Simulation summary

With RPBE ΔSCF on r2SCAN+rVV10 geometries, we obtain for a C atom (bonded to O and Co, and to 3 W of the surface; one of 2 alike) of intact adsorbed CoCp(CO)2 on clean W(110) (coverage 0.88 per nm²) (remark: its lab check passed, but had no case like this; at best metastable, as a reacted form is lower) a C 1s core-level binding energy relative to E$_{F}$ (calibrated against one experimental peak) of 284.65 eV.
Calculations on a C atom (in CH5OSi; bonded to 3 H and Si) of the adsorbed product of the step O-SiHMe(OEt)* + H2O → O-SiHMe(OH)* + EtOH (earlier: SiHMe(OEt)2 binds at O-H and loses OEt as EtOH) on amorphous SiO$_{2}$ bearing 4.1 OH groups per square nanometer (coverage 0.69 per nm²) with HSE06 ΔSCF on r2SCAN+rVV10 geometries (remark: its lab check passed, but had no case like this; one small patch, and a learned potential made the glass; the surface is metastable, as it has a lower form; the product may have lower forms) yield a C 1s core ionization energy (relative to the vacuum level of the surface with no adsorbate, calibrated using one experimental peak) of 290.16 eV.
With r2SCAN ΔSCF on r2SCAN+rVV10 geometries, we obtain for a C atom (bonded to H and 2 C; one of 4 alike) of intact adsorbed benzotriazole on hydroxylated anatase TiO$_{2}$(001) slab with 4.7 terminally bound OH per nm² of surface (coverage 0.78 per nm²) (remark: its lab check passed, but had no case like this; the real surface's full reconstruction is left out) a C 1s core ionization energy (relative to the vacuum level of the surface with no adsorbate, calibrated using one experimental peak) of 290.54 eV.
Calculations on a C atom (in C4H12GaN2; bonded to 3 H and N; C-N 1.47 Å; one of 2 alike) of the adsorbed product of the step O-H* + Ga(NMe2)3 → O-Ga(NMe2)2* + HNMe2 on hydroxylated wurtzite ZnO(0001), with 5.6 bridging OH per nm² (coverage 0.92 per nm²) with HSE06 ΔSCF on r2SCAN+rVV10 geometries (remark: its lab check passed, but had no case like this; the slab has an unscreened polarization field; the slab's own field lowers the top's lines by roughly 0.2 eV against the substrate's; the product may have lower forms) yield a C 1s core ionization energy (relative to the vacuum level of the surface with no adsorbate, calibrated using one experimental peak) of 288.81 eV.